DFT results

Calculations on SiH₃SiHSiH₃ on CoSi(100) (Co/Si termination) precovered by N,N′-dimethylacetamidinate at 3.2 per nm² (1.56 nm² cell, Me-amd: N,N'-dimethylacetamidinate) with r²SCAN+rVV10//rev-vdW-DF2 (remark: the same calculation in rev-vdW-DF2 missed its lab check on clean surfaces; the layer has a lower arrangement that the search missed; the slab's lower magnetic state isn't used; the clean surface's cell may differ in width) yield an adsorption energy relative to that on the clean surface (positive = destabilized) of 3.90 eV.